* InGaZnO₄ with an amorphous structure, O atom (neighbours Ga at 1.84 Å (which has 4 O), Zn at 1.93 Å (4 O), Zn at 2.05 Å (4 O), Zn at 2.27 Å (6 O)), pristine, quenched model 7, 1 eV broadening, energies calibrated against the measured ZnO peak: r2SCAN with a full core hole (remark: not checked against measurements; a learned potential made the glass) peak cross-section of the O K-edge absorption (1st of 3 peaks) 1.42 Mb, peak cross-section of the O K-edge absorption (2nd of 3 peaks) 0.90 Mb, peak cross-section of the O K-edge absorption (3rd of 3 peaks) 0.58 Mb
* HF adsorbate on a clean amorphous HfO₂ substrate, coverage 0.84 per nm², reacted: split into F (on Hf) and H (on O), 1 F-H bond opened: ωB97M-V//r2SCAN+rVV10 (remark: not checked against measurements; one small patch, and a learned potential made the glass; other products may be lower) reactive adsorption energy from the gas (negative if exothermic) -2.89 eV
* Zn_Ga defect in a free-standing GaTe monolayer: HSE06 most stable charge with Fermi level in mid gap -1 e, highest stable charge 1 e, lowest stable charge -1 e
* gas-phase dissociative ionization e⁻ + B(OEt) → B + OEt⁺ (rearranged) + 2 e⁻: B2GP-PLYP-D3(BJ)//ωB97X-D3(BJ) (remark: not checked against measurements) thermochemical threshold energy at 0 K 12.50 eV
* gaseous SeF4, name: selenium tetrafluoride: ωB97M-V//ωB97X-D3(BJ) change in the cation's energy on relaxing from the neutral's geometry -0.67 eV, change in the anion's energy on relaxing from the neutral's geometry -1.75 eV
* amorphous SiO₂ surface bearing 4.1 Si-CH₃ groups per square nanometer, etch step (*O)3Si(CH3) + HF(g) + HF(g) → (*O)3SiF + CH4(g) + HF(g) (HF replacing CH3, with a second HF as the proton's relay), Si site with initial Si-O bond lengths of 1.61, 1.64 and 1.66 Å and Si-C of 1.84 Å, cleavage of the 1.84 Å bond, 1.45 nm² surface cell: HSE06-D3(BJ)//r2SCAN+rVV10 with a CCSD(T) cluster correction (remark: r2SCAN+rVV10 missed its lab check on barriers; a higher saddle may lie on the way; may include the release of crowding strain; one patch of a glass that a learned potential made; one site of one small amorphous model) activation barrier (from the adsorbed state) 2.74 eV, transition-state energy (relative to the separated reactants) 1.94 eV, reverse barrier (from the adsorbed products) 4.10 eV
* the aqueous cleavage of the Si-H bond of Si-H on the dimer of a nine-atom cage cut from Si(100) and capped with H (a cluster model of silicon) by HF2⁻, 3 further explicit waters, etchant at 1 mol/L, associative path: ωB97M-V/SMD//B3LYP-D4 (remark: this method missed its lab check) Gibbs energy of the reactant complex relative to the separated reactants (25 °C) 29.2 kJ/mol, Gibbs energy of the first transition state relative to the separated reactants (Si-F forms, 25 °C) 86.9 kJ/mol, Gibbs energy of the intermediate relative to the separated reactants (adduct, 25 °C) 61.5 kJ/mol, Gibbs energy of the second transition state relative to the separated reactants (Si-H breaks and H transfer, 25 °C) 111.4 kJ/mol, Gibbs energy of the product complex relative to the separated reactants (25 °C) -24.3 kJ/mol
* Sr₂TiO₄ in the Ruddlesden-Popper structure with potassium on strontium sites and tantalum on titanium sites (2 K and 2 Ta in 4 formula units), lowest arrangement found, stress-free, space group P4mm, the ideal Ruddlesden-Popper cell's axes a ≤ b, single domain at 0 K and fixed strain: r2SCAN+rVV10 with PBEsol's Born charges and ε∞ (remark: this method missed its lab check; functionals disagree on whether it's polar; the cell is polar, so this may be a frozen ferroelectric's response) mean static permittivity 101, static permittivity along a 144, static permittivity along b 144, static permittivity along c 13.7
* gas-phase dissociation Ru(EtCp)(dmpd) → Ru(EtCp) + dmpd, dmpd: 2,4-dimethylpentadienyl: B2GP-PLYP-D3(BJ)//ωB97X-D3(BJ) (remark: not checked against measurements; spin-contaminated) bond dissociation energy at 0 K 5.72 eV
* ZrO₂ (Pca2₁) doped with Si at 6.25% of the cation sublattice, coherent with the (111) plane of the polar phase at -2% biaxial strain, in its own most stable orientation, one SQS supercell (Zr₃₀Si₂O₆₄): r²SCAN (remark: not checked against measurements; the best-oriented polar phase is strongly distorted) shortest edge of the pseudocubic cell 5.028 Å, middle edge of the pseudocubic cell 5.054 Å, longest edge of the pseudocubic cell 5.288 Å
* cubic In₂O₃, Sc_In, charge +1, spin 1/2, on the In site with 6 O at a mean 2.19 Å, about C1 symmetry, nucleus: In with 6 O at 2.12 to 2.21 Å, 2.21 Å from the atom with the most spin: DD-PBE0 on HSE06 geometries (remark: the isotropic part lacks core polarization) isotropic ¹¹⁵In hyperfine coupling a -128 MHz, axial ¹¹⁵In hyperfine coupling b (A∥ = a + 2b) -3.65 MHz
* LuMo6S8 in R-3, r2SCAN structure: PBEsol product ρλ of resistivity and mean free path (constant mean free path, along a) 102 ×10⁻¹⁶ Ω m², product ρλ of resistivity and mean free path (constant mean free path, along c) 22.6 ×10⁻¹⁶ Ω m², product ρλ of resistivity and mean free path (constant mean free path, from the conductivity's mean over directions) 46.9 ×10⁻¹⁶ Ω m²